Simulation summary

Formula; Case; Method; Remark; Arrhenius Ea of the reaction from the adsorbed state at 250 °C [eV]; log10 k_fwd (k_fwd in s⁻¹, adsorbed reactant) at 250 °C; log kb (base 10, backward reaction, s⁻¹) at 250 °C; log10 of the reactive uptake coefficient at 250 °C
clean Ru(0001); "reaction Ru(chd)(CO)3 → Ru(chd)(CO)2* + CO* (Ru(chd)(CO)3 = tricarbonyl(1,3-cyclohexadiene)ruthenium) at a full inhibitor layer of (dimethylamino)trimethylsilane (bound by SiMe3(NMe2) → SiC5H14N* + ½ H2; 1.9 per nm²), supercell area 1.57 nm², p_gas = 10 Pa"; transition-state theory on rev-vdW-DF2//r²SCAN+rVV10; "not checked against measurements; from a constrained structure, not a true saddle; the inhibitors move aside, over an unknown barrier; the rate leaves out the wait in a deeper state, so may be far too fast; the top may be a constrained point on the way into the layer; with estimated vibrations"; 0.10; 11.1; -9.3; -4.5
amorphous Si3N4 with 4.3 NH2 and 4.3 NH per nm²; "reaction [C2H3O2]* + Mo(cht)(CO)3 → [C2H3O2]Mo(cht)(CO)2* + CO (Mo(cht)(CO)3 = tricarbonyl(cycloheptatriene)molybdenum) at a full inhibitor layer of acetic acid (bound by AcOH + NH2* → C2H3O2* + NH3; 4.3 per nm²), less one molecule per cell,, 1.16 nm² cell, gas at 10 Pa"; transition-state theory on optB88-vdW//r²SCAN+rVV10; "not checked against measurements; an unconfirmed saddle; its edge-sharing tetrahedra may be unusually reactive; one patch of a glass that a learned potential made; the slab has a lower form; with estimated vibrations"; 1.57; -2.4; 6.1; -11.3